Relaxed structures from a DFT study of an O vacancy near the interface of Hf0.5Zr0.5O2/SiO2 on Si(001)

They can include metastable forms and reference structures, such as a clean host or a free molecule. Learned potentials proposed many of the starting structures, and made any amorphous part.

A periodic cell (H4Hf17O129Si122Zr16, charge +1, net moment 1 μB), relaxed in HSE06:
288
Lattice="10.8885 0 0 0 10.8885 0 1.0861 -0.355 38.0228" pbc="T T T"
O 2.867 2.731 0.143
O 8.336 8.114 0.206
Si 4.038 3.86 0.304
Si 9.461 9.284 0.31
Si 1.614 1.729 0.432
Si 2.02 7.078 0.387
Si 4.121 9.409 0.443
Si 7.211 6.983 0.509
Si 7.512 1.808 0.615
Si 9.181 3.577 0.639
Si 2.843 0.064 1.64
Si 0.253 8.161 1.563
Si 5.674 2.795 1.681
Si 3.031 5.474 1.723
Si 8.482 0.026 1.751
Si 8.315 5.396 1.811
Si 5.644 8.203 1.757
Si 0.116 2.765 1.859
Si 4.278 1.391 3.001
Si 9.793 6.803 3.01
Si 1.541 9.543 3.015
Si 1.567 4.167 3.075
Si 4.351 6.808 3.136
Si 7.037 9.576 3.071
Si 9.798 1.303 3.208
Si 6.934 4.117 3.174
Si 5.635 0.035 4.4
Si 8.36 2.716 4.446
Si 2.933 2.753 4.388
Si 0.222 5.496 4.447
Si 2.924 8.197 4.392
Si 8.414 8.173 4.383
Si 5.652 5.477 4.547
Si 0.268 10.845 4.508
Si 1.615 1.383 5.798
Si 6.992 1.373 5.788
Si 4.258 4.09 5.811
Si 9.741 4.1 5.781
Si 7.066 6.844 5.815
Si 1.578 6.853 5.785
Si 4.292 9.549 5.773
Si 9.745 9.507 5.804
Si 8.372 0.007 7.117
Si 0.221 2.737 7.137
Si 5.645 2.737 7.141
Si 2.919 5.483 7.138
Si 5.67 8.2 7.144
Si 2.959 0.026 7.165
Si 8.401 5.457 7.168
Si 0.216 8.166 7.166
Si 4.325 1.384 8.527
Si 9.724 1.371 8.48
Si 1.571 4.125 8.49
Si 7.005 4.09 8.499
Si 4.303 6.819 8.497
Si 9.755 6.816 8.538
Si 1.579 9.536 8.502
Si 7.039 9.555 8.504
Si 11.063 -0.015 9.827
Si 2.965 2.795 9.83
Si 5.706 0.028 9.868
Si 8.351 2.716 9.852
Si 5.657 5.454 9.862
Si 11.11 5.452 9.882
Si 2.96 8.19 9.861
Si 8.377 8.184 9.875
Si 1.571 1.39 11.061
Si 9.689 4.1 11.186
Si 1.594 6.829 11.218
Si 7 6.823 11.221
Si 4.372 9.538 11.201
Si 7.033 1.364 11.286
Si 4.325 4.111 11.269
Si 9.712 9.544 11.264
Si 2.988 0.104 12.382
Si 11.059 2.664 12.41
Si 2.975 5.52 12.601
Si 8.355 5.478 12.575
Si 5.695 8.177 12.64
Si 11.114 8.18 12.574
Si 8.334 -0.036 12.692
Si 5.685 2.736 12.653
Si 1.522 4.05 13.685
Si 1.691 9.617 13.708
Si 4.284 1.324 13.927
Si 9.791 1.336 13.909
Si 9.739 6.834 13.947
Si 7.033 4.124 14.015
Si 4.275 6.9 14.056
Si 7.013 9.486 14.159
Si 2.613 2.531 15.04
Si 0.574 0.195 15.112
Si 10.937 5.183 15.063
Si 8.737 2.971 15.186
Si 3.296 8.77 15.176
Si 5.097 10.403 15.223
Si 5.883 5.748 15.325
Si 8.245 7.86 15.488
O 1.571 1.397 15.597
O 9.846 4.088 15.677
O 7.066 6.776 15.772
H 0.828 5.795 16.162
O 3.017 3.403 16.359
O 8.183 2.201 16.522
O 11.182 10.221 16.487
H 5.359 -0.068 16.631
O 2.491 8.635 16.635
O 5.218 5.33 16.754
O 8.882 8.101 17.003
Si 1.276 9.347 17.448
Si 2.58 3.425 17.908
Si 7.899 2.675 18.035
O 6.459 3.417 18.021
O 1.073 4.035 18.101
O 10.021 5.941 18.058
Si 5.345 4.577 18.16
Si 9.798 7.535 18.221
O 11.244 8.246 18.186
O 2.633 1.917 18.453
O 9.226 3.501 18.506
O 3.829 4.194 18.628
O 1.929 10.274 18.598
Si 10.498 4.513 18.657
O 7.657 1.433 19.015
Si 2.039 0.775 19.39
O 5.968 5.488 19.355
O 9.121 7.814 19.706
O 11.447 1.305 19.853
O 6.766 10.07 20.051
Si 7.62 0.54 20.344
O 10.702 4.705 20.252
O 9.201 0.244 20.684
O 2.948 0.576 20.707
Si 6.357 5.136 20.883
Si 10.515 1.042 21.12
O 7.807 4.516 21.232
Si 9.237 8.002 21.311
Hf 6.028 8.757 21.306
O 5.236 4.112 21.503
O 6.338 6.611 21.571
O 7.075 1.25 21.683
O 3.245 5.756 21.816
O 10.327 9.003 21.836
Zr 9.733 4.481 21.87
O 4.173 8.239 21.908
O 10.136 2.395 22.015
O 2.727 3.175 22.124
O 9.363 6.573 22.122
O 7.854 8.491 22.088
Si 3.836 4.319 22.244
O 1.617 7.778 22.216
O 11.407 0.356 22.318
Si 3.066 7.219 22.451
Hf 2.905 1.078 22.591
O 5.577 10.141 22.651
Zr 0.783 9.267 23.223
O 11.248 4.877 23.252
Zr 7.575 6.6 23.374
O 4.658 1.696 23.511
O 2.726 10.078 23.484
Hf 6.565 0.829 23.556
O 1.617 1.88 23.915
O 3.839 4.434 23.934
O 6.432 4.965 23.886
Hf 10.437 1.608 24.038
O 8.415 2.003 24.075
O 8.848 4.921 24.077
O 3.376 7.201 24.122
O 5.896 7.568 24.132
Hf 1.775 3.892 24.288
Zr 4.564 9.233 24.262
O 10.56 10.626 24.746
O 11.513 7.874 24.76
Zr 10.431 6.092 24.858
O 8.735 7.453 24.852
O 6.524 10.124 24.925
Hf 5.005 5.9 25.038
Zr 7.491 3.615 25.081
O 6.421 1.782 25.443
O 10.944 3.099 25.357
O 4.214 0.153 25.504
Zr 4.393 2.31 25.592
O 1.362 5.529 25.555
O 2.613 3.112 26.024
O 5.537 4.028 26.073
Hf 2.222 7.363 26.103
O 3.858 8.689 26.201
O 6.651 6.266 26.33
O 3.735 5.981 26.58
Zr 6.092 -0.077 26.809
Hf 8.26 7.566 26.813
Hf 10.744 10.451 26.775
O 9.876 6.134 26.864
O 1.597 0.759 26.979
O 9.908 1.381 27.027
O 7.974 3.775 26.986
O 1.465 9.159 26.957
Hf 0.958 2.659 27.28
Zr 3.244 10.385 27.308
O 9.805 8.741 27.368
O 4.562 1.433 27.475
O 6.846 8.921 27.534
Zr 6.445 4.99 27.914
O 1.936 6.992 28.145
O 7.069 1.143 28.247
O 10.316 3.727 28.273
Hf 8.767 2.318 28.375
O 2.194 3.806 28.455
Zr 3.294 5.546 28.601
O 7.942 6.309 28.569
O 4.852 3.939 28.69
Hf 9.758 5.548 28.868
O 5.17 6.525 28.857
O 4.897 10.163 28.877
O 10.604 10.435 28.922
Zr 11.524 8.563 28.974
Zr 5.542 2.164 29.204
O 2.403 9.734 29.217
Hf 5.859 8.351 29.281
O 7.324 3.535 29.427
O 0.959 1.856 29.47
O 10.732 6.939 29.825
O 3.834 1.475 30.055
O 9.193 1.815 30.281
Hf 2.371 2.959 30.32
O 7.412 8.381 30.41
O 2.84 5.127 30.477
Hf 3.582 10.352 30.586
Zr 10.863 0.479 30.669
O 9.577 4.571 30.84
O 4.654 8.674 30.971
O 11.487 9.267 30.959
O 5.866 2.544 31.328
Zr 7.918 3.227 31.479
O 1.978 0.797 31.664
O 1.084 3.638 31.779
Si 7.702 8.459 31.988
O 3.538 3.397 32.143
Si 10.615 4.457 32.07
O 7.113 4.949 32.147
O 2.448 7.26 32.287
O 9.135 7.834 32.288
Hf 11.103 7.9 32.337
O 9.888 0.175 32.411
O 7.478 9.99 32.435
Si 4.853 2.606 32.613
Zr 2.569 5.218 32.56
O 11.259 5.838 32.579
O 7.807 1.733 32.732
O 3.212 9.836 32.742
O 6.509 7.608 32.79
O 4.278 1.121 32.967
O 4.765 5.963 33.017
Hf 4.122 7.979 33.008
Si 8.418 0.28 33.056
Si 2.77 0.473 33.073
O 9.803 3.61 33.201
Si 6.42 5.963 33.166
O 5.448 3.322 33.944
O 11.152 8.801 34.05
O 1.948 0.797 34.383
O 2.427 5.296 34.499
O 7.23 5.883 34.573
O 8.265 0.101 34.668
Si 10.011 3.453 34.865
O 3.477 7.672 34.86
O 11.534 2.889 35.185
O 9.291 7.484 35.342
O 8.806 2.531 35.368
O 3.498 2.554 35.408
O 9.66 4.937 35.387
Si 1.979 1.952 35.542
Si 5.122 2.812 35.483
Si 2.488 6.545 35.53
Si 10.755 8.202 35.502
O 6.213 1.595 35.622
Si 8.507 6.085 35.577
Si 7.822 1.273 35.69
O 11.877 7.087 35.8
O 5.444 3.821 36.717
O 10.799 9.274 36.731
O 1.904 1.248 36.992
O 2.903 5.963 36.979
O 7.873 6.028 37.061
O 8.162 0.816 37.182
H 10.725 3.625 37.316
H 5.854 9.625 37.254
O 4.116 7.931 37.985

A periodic cell (H4Hf17O129Si122Zr16), relaxed in HSE06:
288
Lattice="10.8885 0 0 0 10.8885 0 1.0861 -0.355 38.0228" pbc="T T T"
O 2.868 2.736 0.174
O 8.334 8.125 0.204
Si 4.044 3.86 0.298
Si 9.469 9.287 0.255
Si 1.609 1.739 0.442
Si 2.02 7.08 0.382
Si 4.122 9.414 0.444
Si 7.212 6.989 0.49
Si 7.519 1.812 0.586
Si 9.189 3.584 0.633
Si 0.251 8.169 1.543
Si 2.841 0.068 1.642
Si 8.494 0.028 1.719
Si 5.683 2.793 1.67
Si 3.037 5.478 1.719
Si 8.314 5.402 1.801
Si 5.65 8.206 1.752
Si 0.114 2.773 1.871
Si 4.285 1.393 2.996
Si 9.796 6.811 2.998
Si 1.538 9.543 3.01
Si 1.574 4.174 3.077
Si 4.355 6.812 3.132
Si 7.049 9.583 3.056
Si 9.794 1.301 3.202
Si 6.938 4.119 3.167
Si 5.643 0.037 4.393
Si 8.36 2.717 4.443
Si 2.939 2.755 4.387
Si 0.224 5.504 4.442
Si 2.924 8.198 4.39
Si 8.418 8.177 4.376
Si 0.267 -0.042 4.505
Si 5.655 5.478 4.543
Si 1.618 1.384 5.796
Si 6.994 1.374 5.788
Si 4.263 4.092 5.814
Si 9.745 4.102 5.777
Si 7.07 6.847 5.811
Si 1.579 6.856 5.787
Si 9.746 9.507 5.806
Si 4.297 9.552 5.768
Si 8.373 0.008 7.12
Si 0.224 2.739 7.136
Si 5.648 2.738 7.146
Si 2.92 5.483 7.141
Si 5.673 8.2 7.143
Si 2.963 0.027 7.165
Si 8.405 5.458 7.168
Si 0.218 8.168 7.171
Si 4.326 1.385 8.532
Si 9.728 1.371 8.482
Si 1.573 4.124 8.496
Si 7.011 4.09 8.504
Si 4.305 6.819 8.499
Si 9.757 6.814 8.544
Si 1.583 9.537 8.506
Si 7.038 9.556 8.509
Si 11.068 -0.013 9.833
Si 2.965 2.793 9.841
Si 5.705 0.028 9.878
Si 8.358 2.714 9.859
Si 11.111 5.45 9.891
Si 5.659 5.453 9.866
Si 2.963 8.189 9.866
Si 8.378 8.185 9.881
Si 1.574 1.387 11.077
Si 9.697 4.091 11.202
Si 1.598 6.827 11.226
Si 6.998 6.824 11.226
Si 4.368 9.538 11.213
Si 7.037 1.364 11.294
Si 4.327 4.113 11.277
Si 9.717 9.544 11.27
Si 2.98 0.094 12.407
Si 11.072 2.66 12.437
Si 2.979 5.522 12.615
Si 8.351 5.472 12.576
Si 5.693 8.179 12.648
Si 11.119 8.18 12.582
Si 8.34 -0.036 12.701
Si 5.685 2.735 12.661
Si 1.541 4.046 13.714
Si 1.683 9.611 13.746
Si 4.288 1.319 13.938
Si 9.796 1.328 13.931
Si 9.741 6.824 13.938
Si 7.025 4.13 14.023
Si 4.271 6.913 14.074
Si 7.017 9.481 14.164
Si 2.63 2.523 15.075
Si 10.943 5.186 15.07
Si 0.571 0.186 15.163
Si 8.733 2.975 15.183
Si 3.293 8.779 15.222
Si 5.107 10.403 15.237
Si 5.873 5.754 15.34
Si 8.254 7.848 15.481
O 1.574 1.394 15.601
O 9.846 4.09 15.664
O 7.071 6.771 15.771
H 0.832 5.805 16.165
O 3.041 3.335 16.421
O 8.169 2.21 16.509
H 5.381 -0.058 16.638
O 11.215 10.25 16.562
O 2.508 8.667 16.688
O 5.184 5.362 16.762
O 8.921 8.09 16.972
Si 1.299 9.369 17.536
Si 7.882 2.69 18.025
Si 2.584 3.39 17.97
O 6.466 3.473 17.984
O 10.049 5.925 18.032
O 1.071 4.002 18.104
Si 5.334 4.608 18.173
Si 9.805 7.515 18.218
O 11.243 8.252 18.221
O 9.226 3.486 18.497
O 2.641 1.908 18.581
O 3.829 4.199 18.649
Si 10.501 4.5 18.672
O 1.969 10.269 18.699
O 7.57 1.429 18.955
O 5.957 5.521 19.357
Si 2.049 0.764 19.536
O 9.05 7.764 19.658
O 11.431 1.248 19.924
O 6.688 10.065 20.027
Si 7.553 0.537 20.29
O 10.704 4.707 20.252
O 9.13 0.238 20.59
O 2.921 0.605 20.88
Si 6.376 5.168 20.884
Si 10.419 1.016 21.138
O 7.82 4.521 21.181
Si 9.227 7.985 21.26
Hf 6.018 8.787 21.356
O 5.272 4.14 21.518
O 7.028 1.267 21.62
O 6.373 6.645 21.569
O 10.397 8.941 21.649
O 3.281 5.761 21.784
Zr 9.729 4.45 21.884
O 4.171 8.234 21.9
O 10.075 2.395 21.985
O 9.346 6.573 22.101
O 7.883 8.544 22.078
O 2.803 3.172 22.244
O 1.591 7.689 22.229
Si 3.887 4.354 22.289
O 11.134 0.283 22.398
Si 3.064 7.207 22.451
O 5.471 10.24 22.642
Hf 3.087 1.039 22.796
O 11.274 4.797 23.244
Zr 0.723 9.219 23.183
Zr 7.614 6.632 23.389
O 2.638 9.965 23.369
Hf 6.566 0.904 23.514
O 4.829 1.907 23.549
O 1.588 1.817 23.847
O 6.473 5.013 23.904
O 8.41 1.978 24.023
O 3.852 4.558 23.951
O 8.872 4.886 24.021
Hf 10.432 1.504 24.061
O 3.4 7.234 24.125
O 5.918 7.625 24.132
Hf 1.834 3.828 24.249
Zr 4.52 9.241 24.262
O 11.497 7.809 24.736
Zr 10.462 6.019 24.848
O 10.563 10.53 24.764
O 8.772 7.417 24.863
O 6.388 10.203 24.926
Zr 7.515 3.624 25.084
Hf 5.054 5.934 25.07
O 3.772 0.337 25.173
O 10.951 3.011 25.404
O 6.535 1.763 25.515
O 1.42 5.481 25.533
Zr 4.521 2.248 25.754
O 2.684 3.063 25.981
O 5.589 4.054 26.068
Hf 2.208 7.356 26.074
O 3.754 8.832 26.144
O 6.69 6.301 26.402
O 3.782 6.062 26.595
Zr 7.278 -0.166 26.659
O 9.91 6.017 26.788
Hf 8.308 7.611 26.838
Hf 10.37 10.198 26.799
O 1.234 0.804 26.885
O 9.172 0.99 26.872
O 1.335 9.156 26.871
Zr 2.922 10.577 26.95
O 7.988 3.771 26.983
Hf 1.045 2.76 27.265
O 4.34 1.246 27.5
O 6.8 8.962 27.608
O 9.986 8.342 27.746
Zr 6.499 4.973 27.975
O 1.984 6.998 28.126
O 10.315 3.69 28.211
O 7.039 1.107 28.277
Hf 8.723 2.33 28.361
O 2.223 3.92 28.427
Zr 3.425 5.603 28.627
O 8.082 6.211 28.624
O 4.875 3.869 28.673
Hf 9.931 5.629 28.822
O 5.259 6.566 28.882
O 2.696 9.797 28.931
O 10.635 10.443 28.9
Zr 11.699 8.56 28.968
Zr 5.468 1.929 29.244
O 0.996 1.91 29.417
O 7.307 3.445 29.429
Hf 5.812 8.513 29.38
O 5.298 10.536 29.654
O 10.917 6.96 29.981
O 3.693 1.548 30.103
O 9.239 1.826 30.254
Hf 2.375 3.06 30.292
O 7.379 8.338 30.425
O 2.865 5.197 30.484
Zr 10.895 0.527 30.62
Hf 3.533 10.374 30.597
O 9.589 4.587 30.8
O 4.438 8.532 30.942
O 0.9 9.338 30.909
O 5.847 2.519 31.335
Zr 7.903 3.228 31.431
O 1.924 0.821 31.722
O 1.079 3.683 31.765
Si 7.716 8.449 31.994
O 3.531 3.445 32.14
Si 10.599 4.49 32.051
O 7.102 4.94 32.141
O 9.173 7.87 32.23
Hf 11.154 7.901 32.2
O 9.891 0.101 32.332
O 2.406 7.258 32.339
O 7.469 9.974 32.444
Si 4.829 2.625 32.603
Zr 2.537 5.229 32.571
O 11.233 5.854 32.614
O 7.855 1.727 32.688
O 6.525 7.603 32.796
O 3.239 9.861 32.795
Si 8.44 0.265 33.009
O 4.234 1.168 33.01
O 4.759 5.975 33.03
Hf 4.096 7.987 32.998
Si 2.744 0.487 33.098
O 9.811 3.624 33.19
Si 6.409 5.958 33.156
O 5.438 3.336 33.941
O 11.174 8.74 33.982
O 1.933 0.787 34.428
O 2.427 5.274 34.519
O 8.306 0.118 34.634
O 7.227 5.867 34.565
Si 10.017 3.469 34.844
O 3.465 7.668 34.875
O 11.534 2.902 35.195
O 9.281 7.488 35.32
O 8.813 2.548 35.36
O 3.5 2.551 35.439
O 9.664 4.943 35.393
Si 10.762 8.184 35.435
Si 5.126 2.809 35.467
Si 2.48 6.539 35.526
O 6.227 1.596 35.601
Si 1.975 1.96 35.554
Si 8.506 6.087 35.555
Si 7.84 1.28 35.653
O 11.866 7.073 35.813
O 5.452 3.806 36.717
O 10.794 9.264 36.679
O 1.89 1.272 37.017
O 2.898 5.961 36.985
O 7.873 6.037 37.049
O 8.172 0.823 37.156
H 10.754 3.643 37.322
H 5.855 9.636 37.259
O 4.121 7.933 37.993

A periodic cell (H4Hf17O130Si122Zr16), relaxed in r2SCAN:
289
Lattice="10.8885 0 0 0 10.8885 0 1.0861 -0.355 38.0228" pbc="T T T"
O 2.849 2.755 0.143
O 8.316 8.128 0.196
Si 4.026 3.884 0.283
Si 9.453 9.291 0.267
Si 1.591 1.754 0.422
Si 2.011 7.082 0.383
Si 4.113 9.419 0.418
Si 7.197 6.986 0.493
Si 7.507 1.819 0.58
Si 9.183 3.599 0.601
Si 0.244 8.178 1.541
Si 2.835 0.08 1.615
Si 8.488 0.044 1.723
Si 5.673 2.814 1.653
Si 3.033 5.492 1.723
Si 5.639 8.22 1.742
Si 8.314 5.408 1.795
Si 0.104 2.792 1.854
Si 4.277 1.408 2.977
Si 9.791 6.821 2.995
Si 1.537 9.558 2.997
Si 7.039 9.596 3.05
Si 1.565 4.186 3.071
Si 4.351 6.83 3.13
Si 9.792 1.321 3.196
Si 6.933 4.13 3.159
Si 5.637 0.056 4.384
Si 8.357 2.734 4.44
Si 2.936 2.769 4.377
Si 0.222 5.52 4.441
Si 2.921 8.218 4.384
Si 8.414 8.194 4.37
Si 0.269 -0.023 4.493
Si 5.657 5.496 4.535
Si 1.618 1.401 5.79
Si 6.991 1.391 5.782
Si 4.262 4.11 5.802
Si 9.743 4.12 5.774
Si 1.579 6.875 5.782
Si 7.07 6.864 5.807
Si 9.748 9.527 5.795
Si 4.294 9.571 5.763
Si 8.377 0.029 7.113
Si 0.226 2.759 7.132
Si 5.648 2.759 7.139
Si 2.925 5.505 7.134
Si 5.674 8.221 7.138
Si 2.964 0.047 7.161
Si 8.406 5.479 7.165
Si 0.22 8.19 7.164
Si 4.33 1.405 8.526
Si 9.73 1.393 8.479
Si 1.578 4.147 8.487
Si 7.011 4.112 8.499
Si 4.309 6.84 8.497
Si 9.761 6.838 8.537
Si 1.585 9.558 8.503
Si 7.045 9.576 8.501
Si 11.071 0.01 9.832
Si 2.972 2.817 9.831
Si 5.715 0.051 9.869
Si 8.36 2.74 9.855
Si 5.667 5.478 9.867
Si 11.12 5.475 9.883
Si 2.968 8.213 9.864
Si 8.386 8.21 9.876
Si 1.579 1.416 11.069
Si 9.7 4.124 11.192
Si 7.013 6.85 11.226
Si 1.603 6.85 11.225
Si 4.383 9.562 11.206
Si 7.043 1.386 11.292
Si 4.334 4.132 11.272
Si 9.72 9.568 11.271
Si 3.001 0.132 12.39
Si 11.069 2.689 12.424
Si 2.986 5.539 12.608
Si 8.374 5.51 12.582
Si 5.71 8.202 12.649
Si 11.125 8.206 12.583
Si 8.344 -0.011 12.707
Si 5.696 2.759 12.661
Si 1.532 4.073 13.7
Si 1.705 9.643 13.714
Si 4.297 1.349 13.944
Si 9.802 1.361 13.927
Si 7.05 4.153 14.013
Si 9.755 6.864 13.968
Si 4.293 6.916 14.062
Si 7.025 9.511 14.181
Si 0.586 0.213 15.13
Si 2.626 2.557 15.058
Si 10.96 5.215 15.086
Si 8.748 3.007 15.194
Si 3.306 8.779 15.18
Si 5.104 10.426 15.246
Si 5.9 5.764 15.335
Si 8.262 7.886 15.518
O 1.585 1.417 15.617
O 9.864 4.119 15.692
O 7.082 6.795 15.791
H 0.86 5.831 16.177
O 3.034 3.438 16.366
O 8.16 2.251 16.516
O 11.195 10.224 16.494
O 2.486 8.607 16.62
H 5.359 -0.042 16.654
O 5.231 5.322 16.75
O 8.896 8.133 17.029
Si 1.297 9.348 17.454
Si 2.591 3.448 17.922
Si 7.907 2.696 18.051
O 6.463 3.437 18.081
O 1.077 4.048 18.091
O 10.022 5.961 18.05
Si 5.351 4.609 18.184
O 11.263 8.261 18.206
Si 9.812 7.555 18.254
O 2.666 1.933 18.444
O 9.244 3.514 18.504
O 3.831 4.23 18.642
O 2.003 10.282 18.559
Si 10.509 4.537 18.672
O 7.704 1.403 18.966
O 5.959 5.565 19.344
Si 2.083 0.775 19.38
O 9.15 7.845 19.733
O 0.578 1.272 19.796
O 6.773 10.056 20.003
Si 7.648 0.51 20.3
O 10.727 4.742 20.254
O 9.227 0.201 20.652
O 2.993 0.573 20.692
Si 6.358 5.176 20.871
Si 10.551 1.003 21.083
O 7.803 4.511 21.136
Hf 5.99 8.788 21.294
Si 9.229 8.023 21.351
O 5.239 4.14 21.473
O 7.072 1.256 21.607
O 6.334 6.627 21.602
O 4.124 8.189 21.585
O 3.175 5.759 21.743
O 10.151 2.36 21.946
Zr 9.707 4.446 21.86
O 10.293 9.024 21.933
O 2.794 3.148 22.107
O 9.364 6.575 22.125
O 7.83 8.511 22.088
Si 3.831 4.364 22.204
O 1.62 7.829 22.22
O 11.492 0.335 22.255
Si 3.083 7.251 22.362
Hf 2.913 1.059 22.594
O 5.47 10.155 22.631
O 11.26 4.786 23.199
Zr 0.795 9.286 23.284
Zr 7.576 6.646 23.4
Hf 6.577 0.877 23.49
O 2.792 10.108 23.601
O 4.612 1.598 23.66
O 1.614 1.887 23.872
O 3.839 4.528 23.88
O 6.415 5.002 23.881
Hf 10.458 1.633 24.012
O 8.433 2.054 23.997
O 8.831 4.903 23.983
O 3.448 7.265 24.026
O 5.91 7.635 24.221
Hf 1.837 3.884 24.255
Zr 4.608 9.276 24.38
O 6.825 10.164 24.678
O 10.667 -0.191 24.759
Zr 10.418 6.047 24.788
O 8.762 7.474 24.84
O 11.489 7.885 24.796
Hf 4.99 5.923 25.042
Zr 7.5 3.643 25.078
O 10.953 3.09 25.352
O 6.526 1.76 25.451
O 1.388 5.512 25.488
O 4.674 -0.086 25.84
Zr 4.479 2.249 25.754
O 2.646 3.089 25.974
O 5.519 4.006 26.047
Hf 2.116 7.334 26.17
O 3.65 8.688 26.238
O 6.727 6.222 26.336
O 3.726 6.011 26.585
O 8.707 9.741 26.614
Zr 6.838 10.613 26.637
O 9.78 5.947 26.666
Hf 8.321 7.598 26.826
Hf 10.604 10.426 26.831
O 1.632 0.726 26.927
O 7.967 3.727 26.99
O 9.997 1.44 27.119
O 1.271 9.095 27.063
Hf 0.968 2.65 27.249
Zr 3.199 10.398 27.357
O 6.584 8.733 27.47
O 4.307 1.504 27.593
Zr 6.502 4.978 27.96
O 7.143 1.134 28.148
O 9.898 7.846 28.14
O 1.818 6.832 28.169
O 10.367 3.845 28.295
Hf 8.839 2.441 28.421
O 2.23 3.715 28.456
Zr 3.312 5.454 28.608
O 4.878 3.89 28.68
O 7.989 6.174 28.653
Hf 9.921 5.783 28.841
O 5.148 6.481 28.892
O 4.857 10.193 28.948
O 10.494 10.316 28.926
Zr 11.553 8.47 29.129
Zr 5.526 2.068 29.171
O 2.392 9.76 29.221
Hf 5.745 8.333 29.304
O 0.929 1.789 29.45
O 7.279 3.454 29.449
O 3.82 1.451 30.141
O 10.995 6.83 30.247
O 9.182 1.821 30.32
Hf 2.336 2.892 30.337
O 7.337 8.378 30.381
O 2.875 5.06 30.499
Hf 3.546 10.348 30.632
Zr 10.805 0.443 30.675
O 9.508 4.618 30.824
O 4.554 8.619 30.996
O 11.503 9.311 31.058
O 5.806 2.547 31.327
Zr 7.869 3.231 31.483
O 1.936 0.81 31.697
O 1.008 3.632 31.728
Si 10.54 4.452 32.046
Si 7.633 8.45 31.965
O 7.06 4.958 32.15
O 3.443 3.326 32.216
O 2.379 7.206 32.296
O 9.063 7.825 32.277
Hf 11.044 7.794 32.275
O 9.829 0.178 32.436
O 7.41 9.988 32.402
Si 4.807 2.575 32.617
Zr 2.48 5.161 32.575
O 11.187 5.751 32.748
O 7.716 1.722 32.755
O 6.443 7.608 32.786
O 3.155 9.813 32.784
Si 8.346 0.271 33.049
O 4.256 1.082 33.011
O 4.707 5.939 33.043
Hf 4.037 7.941 33.017
Si 2.729 0.458 33.099
O 9.724 3.551 33.159
Si 6.358 5.963 33.166
O 5.419 3.31 33.941
O 11.146 8.713 34.025
O 1.908 0.78 34.416
O 2.414 5.236 34.539
O 7.164 5.882 34.583
O 8.184 0.067 34.666
Si 9.948 3.431 34.818
O 3.401 7.652 34.887
O 11.479 2.886 35.16
O 9.244 7.472 35.349
O 8.757 2.508 35.367
O 3.453 2.567 35.423
O 9.6 4.913 35.354
Si 1.931 1.966 35.535
Si 5.081 2.821 35.474
Si 2.437 6.501 35.544
Si 10.731 8.158 35.471
Si 8.461 6.071 35.558
Si 7.766 1.252 35.68
O 6.157 1.591 35.657
O 11.818 7.022 35.852
O 5.414 3.849 36.699
O 10.784 9.262 36.692
O 1.851 1.284 37.005
O 2.883 5.934 37.001
O 7.849 6.007 37.064
O 8.133 0.791 37.175
H 5.848 9.633 37.23
H 10.754 3.67 37.295
O 4.112 7.932 37.967
